Calculated properties

* HF2⁻-induced splitting of the Si–N bond of the water-solvated silicon nitride cluster Si(NH2)2(OH)-NHSiH3, 4 further explicit waters, etchant at 1 mol/L, associative path: r²SCAN-D4/SMD//B3LYP-D4 (remark: this method missed its lab check; the change with temperature is unreliable; probably overstates the barrier, as another protonated group would leave first; ωB97M-V's Si-N barriers are far below those from measured etch rates) decadic logarithm of the Eyring–Polanyi rate per bond in s⁻¹ at 80 °C with etchant at 1 mol dm⁻³ 3.5
* wet-chemical oxidation of the Ge-Si bond of the SiGe model cluster Ge(OH)3-SiH3 by AcOOH with HF in water, 3 further explicit waters, etchant at 1 mol/L, its parts already together, multistep oxidation: ωB97M-V/C-PCM//B3LYP-D4 (remark: this method missed its lab check; the change with temperature is unreliable; ωB97M-V's barriers for Ge and SiGe are far above those from measured etch rates) log10 of the per-bond transition state theory rate in s⁻¹ at 80 °C with 1 M preformed etchant complex 0.9
* Si-N cleavage reaction in the SiN_x wet etch by aqueous H3PO4 (model cluster Si(NH2)2(OH)-NHSiH3), 6 further explicit waters, etchant at 1 mol/L, associative path: PBE0-D3(BJ)/SMD//B3LYP-D4 (remark: this method missed its lab check; the change with temperature is unreliable; probably overstates the barrier, as another protonated group would leave first; another path, with a much lower barrier, may be taken instead; ωB97M-V's Si-N barriers are far below those from measured etch rates) decadic logarithm of the Eyring–Polanyi rate per bond in s⁻¹ at 80 °C with etchant at 1 mol dm⁻³ 5.8, decadic logarithm of the Eyring–Polanyi rate per bond in s⁻¹ at 160 °C with etchant at 1 mol dm⁻³ 7.4
* the aqueous cleavage of the Ge-H bond of GeH(SiH3)2-H (a cluster model of SiGe) by F⁻ with NH4⁺, 3 further explicit waters, etchant at 1 mol/L, its parts already together, direct path with no adduct: LC-ωPBE-D3(BJ)/SMD//B3LYP-D4 (remark: this method missed its lab check; the change with temperature is unreliable; ωB97M-V's barriers for Ge and SiGe are far above those from measured etch rates) log10 of the per-bond transition state theory rate in s⁻¹ at 80 °C with 1 M preformed etchant complex -11.3
* the aqueous cleavage of the Si-N bond of Si(OH)3-NHSi(NH2)3 (a cluster model of silicon nitride) by water, 3 further explicit waters, in pure water, associative path: PBE0-D3(BJ)/SMD//B3LYP-D4 (remark: this method missed its lab check; the change with temperature is unreliable; ωB97M-V's Si-N barriers are far below those from measured etch rates) log10 of the per-bond transition state theory rate in s⁻¹ at 80 °C in pure H2O 1.0, log10 of the per-bond transition state theory rate in s⁻¹ at 160 °C in pure H2O 1.6
* cleavage of Si-O in Si(OH)3-OCH3 (cluster model for deposited SiO2) by H3PO4, in water, 3 further explicit waters, etchant at 1 mol/L, associative path: LC-ωPBE-D3(BJ)/SMD//B3LYP-D4 (remark: this method missed its lab check; the change with temperature is unreliable) decadic logarithm of the Eyring–Polanyi rate per bond in s⁻¹ at 80 °C with etchant at 1 mol dm⁻³ 1.7, decadic logarithm of the Eyring–Polanyi rate per bond in s⁻¹ at 160 °C with etchant at 1 mol dm⁻³ 1.7
* the aqueous cleavage of the Si-Si bond of SiH3-SiH3 (a cluster model of silicon) by F⁻, no further explicit waters, etchant at 1 mol/L, associative path: LC-ωPBE-D3(BJ)/SMD//B3LYP-D4 (remark: this method missed its lab check; the change with temperature is unreliable; rough, as its top isn't a saddle; with so few waters the barrier may be far off) decadic logarithm of the Eyring–Polanyi rate per bond in s⁻¹ at 80 °C with etchant at 1 mol dm⁻³ 5.5
* aqueous cleavage of the Si-O bond of Si(OH)3-OB(OH)2 (a cluster model of borosilicate glass) by HO2⁻ (keeping its O-O bond), 3 further explicit waters, etchant at 1 mol/L, associative path: PBE0-D3(BJ)/SMD//B3LYP-D4 (remark: this method missed its lab check; the change with temperature is unreliable) decadic logarithm of the Eyring–Polanyi rate per bond in s⁻¹ at 80 °C with etchant at 1 mol dm⁻³ 4.0
* the aqueous cleavage of the Si-O bond of Si(NH2)3-OSiH3 (a cluster model of silicon oxynitride) by HO2⁻ (keeping its O-O bond), 3 further explicit waters, etchant at 1 mol/L, associative path: ωB97M-V/C-PCM//B3LYP-D4 (remark: this method missed its lab check; the change with temperature is unreliable; probably overstates the barrier, as another protonated group would leave first) decadic logarithm of the Eyring–Polanyi rate per bond in s⁻¹ at 80 °C with etchant at 1 mol dm⁻³ 1.7
* the aqueous oxidation of the Si-H bond of Si(SiH3)3-H (a cluster model of silicon) by peracetic acid, 3 further explicit waters, etchant at 1 mol/L, one-step oxidation: DLPNO-CCSD(T)/CBS//B3LYP-D4 plus ωB97M-V/SMD solvation (remark: this method missed its lab check; the change with temperature is unreliable; another saddle is lower in this method) decadic logarithm of the Eyring–Polanyi rate per bond in s⁻¹ at 80 °C with etchant at 1 mol dm⁻³ -9.5
* aqueous oxidation of the Si-Ge bond of Si(OH)2-Ge on an edge of a ten-atom cage cut from silicon and capped with H, as on a (100) face, with Si elsewhere (a cluster model of SiGe) by peracetic acid, 3 further explicit waters, etchant at 1 mol/L, multistep oxidation: r²SCAN-D4/SMD//B3LYP-D4 (remark: this method missed its lab check; the change with temperature is unreliable; ωB97M-V's barriers for Ge and SiGe are far above those from measured etch rates) decadic logarithm of the Eyring–Polanyi rate per bond in s⁻¹ at 80 °C with etchant at 1 mol dm⁻³ 3.1
* the aqueous cleavage of the Ga-N bond of Ga(OH)2(H2O)-NHGa(OH)2(H2O) (a cluster model of GaN) by H2O2 (keeping its O-O bond), 3 further explicit waters, etchant at 1 mol/L, a path on which the metal first binds the new group: ωB97M-V/C-PCM//B3LYP-D4 (remark: this method missed its lab check; the change with temperature is unreliable; the metal has fewer neighbors than in many solids, so may react far more easily than its film; the metal may hold too few waters; ωB97M-V's barriers on metals are below measured ones; forms with a further bridge, which can be much lower, were left out) decadic logarithm of the Eyring–Polanyi rate per bond in s⁻¹ at 80 °C with etchant at 1 mol dm⁻³ 1.6
* the aqueous oxidation of the Si-Si bond of SiH2F-SiH3 (a cluster model of silicon) by H2O2 with HCl, 3 further explicit waters, etchant at 1 mol/L, its parts already together, one-step oxidation: DLPNO-CCSD(T)/CBS//B3LYP-D4 plus ωB97M-V/SMD solvation (remark: this method missed its lab check; the change with temperature is unreliable) log10 of the per-bond transition state theory rate in s⁻¹ at 80 °C with 1 M preformed etchant complex -2.6
* aqueous-phase scission of the silicon–nitrogen bond in SiF3-N(CH3)SiH3 (a molecular model for SiCN) by the OH⁻ ion, 3 further explicit waters, etchant at 1 mol/L, associative path: ωB97M-V/C-PCM//B3LYP-D4 (remark: this method missed its lab check; the change with temperature is unreliable; ωB97M-V's Si-N barriers are far below those from measured etch rates) decadic logarithm of the Eyring–Polanyi rate per bond in s⁻¹ at 80 °C with etchant at 1 mol dm⁻³ 5.6
* F⁻-mediated splitting of AlF2(H2O)-NHAl(OH)2(H2O) (AlN model cluster) at its Al–N bond under aqueous conditions, 3 further explicit waters, etchant at 1 mol/L, a path on which the metal first binds the new group: ωB97M-V/C-PCM//B3LYP-D4 (remark: this method missed its lab check; the change with temperature is unreliable; the metal has fewer neighbors than in many solids, so may react far more easily than its film; the metal may hold too few waters; ωB97M-V's barriers on metals are below measured ones; forms with a further bridge, which can be much lower, were left out) decadic logarithm of the Eyring–Polanyi rate per bond in s⁻¹ at 80 °C with etchant at 1 mol dm⁻³ 5.9
* Al–As bond cleavage in Al(OH)2(H2O)-AsH2 (a cluster model of AlAs) by HBr in aqueous solution, 3 further explicit waters, etchant at 1 mol/L, its parts already together, direct path with no adduct: PBE0-D3(BJ)/SMD//B3LYP-D4 (remark: this method missed its lab check; the change with temperature is unreliable; the metal has fewer neighbors than in many solids, so may react far more easily than its film; the metal may hold too few waters; ωB97M-V's barriers on metals are below measured ones) log10 of the per-bond transition state theory rate in s⁻¹ at 80 °C with 1 M preformed etchant complex 7.6
* the aqueous cleavage of the Si-O bond of Si(OH)2-O in the ring Si(OH)2O(SiH2O)4 (a cluster model of SiO2) by HF with HCl, 3 further explicit waters, etchant at 1 mol/L, its parts already together, associative path: r²SCAN-D4/SMD//B3LYP-D4 (remark: this method missed its lab check; the change with temperature is unreliable) log10 of the per-bond transition state theory rate in s⁻¹ at 80 °C with 1 M preformed etchant complex 3.1
* Si–O bond cleavage in SiF3-OSi(OH)3 (a cluster model of SiO2) by H3PO4 in aqueous solution, no further explicit waters, etchant at 1 mol/L, associative path: PBE0-D3(BJ)/SMD//B3LYP-D4 (remark: this method missed its lab check; the change with temperature is unreliable) decadic logarithm of the Eyring–Polanyi rate per bond in s⁻¹ at 80 °C with etchant at 1 mol dm⁻³ 2.8, decadic logarithm of the Eyring–Polanyi rate per bond in s⁻¹ at 160 °C with etchant at 1 mol dm⁻³ 2.9
* Si–O bond cleavage in Si(OH)3-OSi(OH)3 (a cluster model of SiO2) by HF in aqueous solution, 4 further explicit waters, etchant at 1 mol/L, associative path: LC-ωPBE-D3(BJ)/SMD//B3LYP-D4 (remark: this method missed its lab check; the change with temperature is unreliable) decadic logarithm of the Eyring–Polanyi rate per bond in s⁻¹ at 80 °C with etchant at 1 mol dm⁻³ 2.0
* the aqueous cleavage of the Si-Ge bond of Si(GeH3)(OH)2-GeH3 (a cluster model of SiGe) by water, 3 further explicit waters, in pure water, associative path: PBE0-D3(BJ)/SMD//B3LYP-D4 (remark: this method missed its lab check; the change with temperature is unreliable; ωB97M-V's barriers for Ge and SiGe are far above those from measured etch rates) log10 of the per-bond transition state theory rate in s⁻¹ at 80 °C in pure H2O 1.4, log10 of the per-bond transition state theory rate in s⁻¹ at 160 °C in pure H2O 2.0
* wet chemical oxidation of the Si-Ge bond in SiGe (cluster model SiH2(GeH3)-GeH3) by HO2⁻ in water, 2 further explicit waters, etchant at 1 mol/L, multistep oxidation: r²SCAN-D4/SMD//B3LYP-D4 (remark: this method missed its lab check; the change with temperature is unreliable; ωB97M-V's barriers for Ge and SiGe are far above those from measured etch rates) decadic logarithm of the Eyring–Polanyi rate per bond in s⁻¹ at 80 °C with etchant at 1 mol dm⁻³ 6.6
* F⁻-induced Si–O bond scission of Si(OH)3-OH in water, 1 further explicit water, etchant at 1 mol/L, associative path: ωB97M-V/C-PCM//B3LYP-D4 (remark: this method missed its lab check; the change with temperature is unreliable; with so few waters the barrier may be far off) decadic logarithm of the Eyring–Polanyi rate per bond in s⁻¹ at 80 °C with etchant at 1 mol dm⁻³ 4.2
* the aqueous cleavage of the B-O bond of B(OH)2-OSi(OH)3 (a cluster model of borosilicate glass) by HF, no further explicit waters, etchant at 1 mol/L, associative path: PBE0-D3(BJ)/SMD//B3LYP-D4 (remark: this method missed its lab check; the change with temperature is unreliable) decadic logarithm of the Eyring–Polanyi rate per bond in s⁻¹ at 80 °C with etchant at 1 mol dm⁻³ -2.6
* the aqueous cleavage of the Si-Si bond of Si(SiH3)2F-SiH3 (a cluster model of silicon) by HF with H3O⁺, 3 further explicit waters, etchant at 1 mol/L, its parts already together, associative path: PBE0-D3(BJ)/SMD//B3LYP-D4 (remark: this method missed its lab check; the change with temperature is unreliable) log10 of the per-bond transition state theory rate in s⁻¹ at 80 °C with 1 M preformed etchant complex -9.0